Simulation summary

HSE06-D3(BJ)//r²SCAN+rVV10 predicts that the ligand transfer O* + TaF5 → O-TaF4* + F*, which hands F to a top Hf atom (originally bonded to 6 O) on bare monoclinic HfO2(-111) (1.31 nm² cell) (remark: not checked against measurements) has an adsorption energy before reaction (negative if bound) of -3.57 eV and a reaction energy (from the separated reactants to the product) of -3.37 eV.
r2SCAN gives vacancy-mediated Rh diffusion in HfN [Fm-3m] (Hf-site species + V_Hf pair, chemical-potential range cut off by elemental precipitation or spontaneous vacancies, stability against other compounds not imposed) (remark: this method missed its lab check; diffusion in real samples may be far faster) an activation energy of diffusion with equilibrium vacancies (Hf-rich) of 3.77 eV and an activation energy of diffusion with equilibrium vacancies (N-rich) of 2.88 eV.
rev-vdW-DF2 gives the band of the Si-O stretch of OH bonded to Si (mixed with the motion of the slab's own bonds; the higher in wavenumber of 2 such; 3 modes per cell) at the reacting site before the step O-Hf(C5H5)2Cl* + H2O → O-Hf(C5H5)2(OH)* + HCl (earlier: HfCp2Cl2 binds at O-H and loses Cl as HCl) on α-cristobalite SiO2(101) with 4.9 single silanols per nm² (1.6 nm² cell) (remark: not checked against measurements) an infrared intensity (per cell, field normal to the surface) of 78 km/mol.
RPBE ΔSCF on r²SCAN+rVV10 geometries gives an S atom (in F2S; bonded to 2 F, and to 3 Co of the surface) of reacted SF4 (split into F2S (on Co) and 2 × F (on Co)) on bare Co(0001) slab (1.19 nm⁻² coverage) (remark: not checked against measurements; other products may be lower) a core-level S 2p3/2 binding-energy shift (relative to S bonded to 4 F in gaseous SF4, after adding the adsorbate-free surface's work function) of -7.63 eV.
optB88-vdW on rev-vdW-DF2 geometries predicts that an ordered monolayer of the amine C4H11N (R-NH2 → RNH2*, R = butyl) on adsorbate-free rutile-type SnO2(110) (remark: not checked against measurements; sensitive to the slab's thickness; a small difference, which magnifies errors) has a reaction energy per added molecule (on going from 2.33 to 3.11 per nm², negative if favourable) of -2.0 eV.
transition-state theory on PBEsol with r²SCAN+rVV10's prefactor gives an individual W atom on the (211) surface of Mo (remark: the same calculation in r2SCAN+rVV10 missed its lab check on barriers; the adatom is metastable, as it's lower once it enters or rearranges the surface) a rate per path of hopping in the second easiest direction (25 °C) of 6.3e-35 s⁻¹, a rate per path of hopping in the second easiest direction (100 °C) of 1.3e-25 s⁻¹, a rate per path of hopping in the second easiest direction (250 °C) of 5.7e-15 s⁻¹ and a rate per path of hopping in the second easiest direction (400 °C) of 4.4e-09 s⁻¹.
LDA predicts that tetragonal (P42/nmc) ZrO2 with Ba on 6.25% of the cation sites and W on 6.25% of the cation sites (stress-free, one quasi-random Zr28Ba2W2O64 cell) (remark: the same calculation in r2SCAN+rVV10 missed its lab check; the tetragonal cell is distorted, and is tetragonal only on average) has an energy relative to the polar Pca21 phase of -30.2 meV per formula unit.
r2SCAN predicts that Cl(Sb) in AlSb [F-43m] (neutral, Cl relaxed off-center, resembling a vacancy-interstitial pair) has a distance from Cl to Al (the 2 nearest Al among the neighbors of Cl and of its starting site) of 2.38 Å, a stretching force constant between Cl and Al (the 2 nearest Al among the neighbors of Cl and of its starting site) of 1.5 eV/Å², a distance from Cl to Al (the 3rd to 4th nearest Al among the neighbors of Cl and of its starting site) of 3.24 Å and a stretching force constant between Cl and Al (the 3rd to 4th nearest Al among the neighbors of Cl and of its starting site) of 0.4 eV/Å².
HSE06 on r²SCAN geometries gives an O atom (bonded to 1 In and 3 Zn; 2.96 Å from the defect) at an O vacancy holding one H (charge -1; as H on metal; the missing O was bonded to 1 In and 3 Zn; nearest metals Zn at 1.9 Å, Zn at 2.0 Å, Zn at 2.1 Å, In at 2.6 Å and Zn at 3.1 Å) in amorphous In-Zn mixed oxide with a molar In-to-Zn ratio of 1:5 (remark: such values missed their lab check; a learned potential made the glass; metals trap two of the electrons, and in HSE06 such forms are almost never as stable as charge +1) a quadrupole coupling C_Q of ¹⁷O of 2.68 MHz.
optB88-vdW//rev-vdW-DF2 predicts that CH2(a) → CH(a) + H(a) on the Ir(100) facet (remark: the same calculation in rev-vdW-DF2 missed its lab check) has an activation barrier from the adsorbed reactant of 0.41 eV.
r²SCAN+rVV10 predicts that a 3-atom Sn cluster on CH3-terminated Si(111), with one CH3 per top-layer Si atom (most stable structure located, not reacted with the substrate) (remark: this method missed its lab check; may include a change of the surface itself) has a binding energy per atom against isolated adatoms (positive if bound) of 1.58 eV, an energy to detach one atom as an isolated adatom of 2.70 eV and a binding energy per atom against free atoms (positive if bound) of 2.00 eV.
HISS predicts that near-interface V_O in a ZrO2/SiO2/Si(001) heterostructure (1.8 Å into the amorphous ZrO2 from interface 3, the second interface of SiO2 with ZrO2, at a site bonded to 3 Zr, Fermi level at the VBM of Si, against O2 molecules) (remark: one site in one model; not checked against measurements) has a formation energy (charge +1) of 5.43 eV and a formation energy (charge 0) of 6.88 eV.
RPBE//r²SCAN+rVV10 predicts that the reaction O-H* + Si3H8 → O-SiH2(SiH3)* + SiH4 (first ligand exchange) on hydroxylated α-Al2O3(0001), with 15.3 bridging OH per nm² (1.37 nm² cell) (remark: r2SCAN+rVV10 missed its lab check on barriers) has an activation barrier (from the adsorbed state) of 1.94 eV, a transition-state energy (relative to the separated reactants) of 2.32 eV, a reverse barrier (from the adsorbed products) of 0.96 eV and an overall barrier (largest rise from any state to a later one, desorption included) of 2.32 eV.
LAK on r²SCAN geometries gives an O atom (bonded to 3 In; 3.59 Å from the defect) at an O vacancy holding one H (charge +1; as H on metal; the missing O was bonded to 2 In, 1 Ga and 1 Zn; nearest metals Ga at 1.8 Å, Zn at 2.3 Å, In at 2.6 Å, In at 2.9 Å and In at 3.1 Å) in amorphous In-Ga-Zn oxide (In:Ga:Zn = 3:1:1) (remark: such values missed their lab check; a learned potential made the glass) a quadrupole coupling C_Q of ¹⁷O of 3.88 MHz.
transition-state theory on r²SCAN+rVV10 predicts that the reaction Zn-O + NH3 → Zn-NH2 + H-O of one molecule with one Zn-O bond in amorphous InGaZnO4 (at one 1.97 Å bond picked as typical, with the attacked Zn bonded to 5 O, and the leaving O to 1 Zn and 3 In at angles of 92°, 115° and 139° to the bond) (remark: not checked against measurements; a learned potential made the glass; other bonds change too; the search is unsure in glasses with a metal; the attacked bond doesn't fully break; no tunnelling or back reaction) has a log10 of the rate per bond in s⁻¹ (in equilibrium with the gas at 1 bar, 400 °C) of -9.1 and a log10 of the rate per bond in s⁻¹ (in equilibrium with the gas at 1 bar, 900 °C) of -3.1.
LAK on r²SCAN geometries predicts that GaAlAs2 (P-4m2) doped with magnesium to 6.8×10²⁰ cm⁻³ (6.25% of the gallium sites) (non-SOC calculation, ordered alloy host at its undoped r2SCAN lattice constants, periodic neutral impurity array) (remark: the same calculation in HSE06 missed its lab check) has a calculated change in the band gap (undoped host with as many holes in jellium) of 0.009 eV, a rise of the absorption edge (undoped host with as many holes in jellium) of 0.226 eV, an optical effective mass (undoped host with as many holes in jellium) of 0.500 m_e and a unscreened plasma energy (undoped host with as many holes in jellium) of 1.37 eV.